r²SCAN predicts that the 119Sn Mössbauer spectrum of BaPd2Sn (Pmmn) has a chemical isomer shift of tin relative to SnO2 or CaSnO3 of 1.66 mm/s, a Sn quadrupole splitting of -0.69 mm/s, an electric field gradient Vzz at Sn of 7.77 ×10²¹ V/m² and an EFG asymmetry parameter η at the Sn site of 0.67.
r²SCAN gives RaU2O7 (I41/amd) a conduction-band effective mass parallel to the ab plane of 11 mₑ.
r²SCAN predicts that LaPdAl5 (P4/mmm) has an imaginary part of the dielectric constant due to interband transitions at 0.5 eV of 24, an imaginary part of the dielectric constant due to interband transitions at 0.75 eV of 24, an imaginary part of the dielectric constant due to interband transitions at 1 eV of 26, an imaginary part of the dielectric constant due to interband transitions at 1.25 eV of 25, an imaginary part of the dielectric constant due to interband transitions at 1.5 eV of 20 and an imaginary part of the dielectric constant due to interband transitions at 2 eV of 22.
r²SCAN gives BaAuSn (P-6m2) a bulk modulus B of 42 GPa.
r2SCAN+rVV10 gives La2YScO (P4/mmm) an unscreened Drude plasma energy of 3.76 eV, a smallest principal Drude plasma energy ħω_p of 3.65 eV, a lowest-energy plasmon of 9.31 eV, a plasmonic FOM (−Re ε/Im ε) at 633 nm of 0.44, a solar-weighted absorptance of an optically thick sample of 37 % and a visible light transmittance of a 10 nm film of 28 %.
r²SCAN predicts that Ga2GeV12S24 (Imm2) has a modulus of the germanium nuclear quadrupole coupling e²Qq/h of 6.28 MHz and a highest Ge NQR frequency of 1.05 MHz.
r²SCAN predicts that PrTi2Al20 (Fd-3m) has a ħω_p of 3.04 eV, an rms Fermi velocity ⟨v_F²⟩^(1/2) of 4.75 ×10⁵ m/s and a ρ0λ product of 28.2 ×10⁻¹⁶ Ω m².
r2SCAN+rVV10 gives RbAg5Cl8 (P-1) a ⟨V_Bader⟩(Rb) of 29.1 Å^3, a ⟨V_Bader⟩(Ag) of 17.9 Å^3 and a ⟨V_Bader⟩(Cl) of 26.7 Å^3.
r²SCAN gives Ti4Mo3Rh (Pmmm) a width of the hyperbolic frequency range of 0.00 eV and an average interband contribution to Im(ε) in the 800–2500 nm range of 44.
r²SCAN gives Co5PdS8 (F-43m) a DOS at the Fermi level of 0.35 per eV per atom.
r²SCAN predicts that CuCm2O4 (I4/mmm) has a nearest-neighbour Cu–O distance of 1.96 angstrom and a dNN(Cm–O) of 2.32 angstrom.
r²SCAN predicts that SrNi2B2C (I4/mmm) has a modulus of rigidity (G) of 72.3 GPa, an elastic modulus of 187 GPa, a Poisson's ratio ν of 0.29, a mass density of 5.72 g/cm3, a bulk modulus under hydrostatic loading of 151 GPa and a universal elastic anisotropy index of 0.13.
r2SCAN+U gives YCoO3 (Pnma) a heat of formation of -2.59 eV/atom.
r²SCAN gives EuIr2B2 (Fddd) an elastic constant C11 of 226 GPa, an elastic constant C12 of 147 GPa, an elastic constant C13 of 178 GPa, an elastic constant C22 of 324 GPa, an elastic constant C23 of 114 GPa and an elastic constant C33 of 258 GPa.
r2SCAN+rVV10 shifted to the HSE06 gap gives C19H12N2O2S (P-1) a RI (long-wavelength limit) of 2.07, a high-frequency dielectric constant of 4.27, a n(589 nm) of 2.38, an optical birefringence (λ → ∞) of 0.812, a birefringence Δn at 589 nm of 1.357 and an energy at which direct absorption first reaches 1 per micrometre of 2.43 eV.
r2SCAN+rVV10 gives Y4PTe3 (I4/mmm) an imaginary part of the dielectric constant due to interband transitions at 0.5 eV of 10, an imaginary part of the dielectric constant due to interband transitions at 0.75 eV of 23, an imaginary part of the dielectric constant due to interband transitions at 1 eV of 18, an imaginary part of the dielectric constant due to interband transitions at 1.25 eV of 5.4, an imaginary part of the dielectric constant due to interband transitions at 1.5 eV of 3.1 and an imaginary part of the dielectric constant due to interband transitions at 2 eV of 2.2.